Calculated properties

compound & system & method & result \\
\hline
vapor-phase conversion of TiHF$_{3}$ and SiH$_{4}$ into TiH$_{2}$F$_{2}$ and SiH$_{3}$F by exchange of ligands & - & ωB97X-D3(BJ) & length of the reacting Ti–F bond in the first reactant 1.75 Å; MBO of the reacting Ti–F bond in reactant 1 0.98; Hirshfeld atomic charge on titanium in reactant 1 0.75 e; length of the reacting Si–H bond in the second reactant 1.48 Å; Mayer bond order of the reacting Si-H bond in the second reactant 0.96; q$_{Hirshfeld}$(Si) in reactant 2 0.29 e \\
gas-phase protolysis transition state [TiF$_{4}$···CH$_{3}$C(O)OH]‡ leading to Ti(CH$_{3}$C(O)O)F$_{3}$ + HF & on the singlet potential energy surface & ωB97X-D3(BJ) & Ti···F separation in the bond undergoing cleavage 2.28 Å; Ti-F Mayer bond order (breaking bond) 0.29; H···O separation in the bond undergoing cleavage 1.63 Å; H-O Mayer bond order (breaking bond) 0.11; forming Ti–O bond length 1.97 Å; Mayer bond order between the bond-forming Ti and O atoms 0.91 \\
vapor-phase conversion of TiF$_{4}$ and SnCl$_{4}$ into TiClF$_{3}$ and SnCl$_{3}$F by exchange of ligands & - & ωB97X-D3(BJ) & length of the reacting Ti–F bond in the first reactant 1.74 Å; MBO of the reacting Ti–F bond in reactant 1 0.98; Hirshfeld atomic charge on titanium in reactant 1 0.84 e; length of the reacting Sn–Cl bond in the second reactant 2.28 Å; Mayer bond order of the reacting Sn-Cl bond in the second reactant 1.04; q$_{Hirshfeld}$(Sn) in reactant 2 0.56 e \\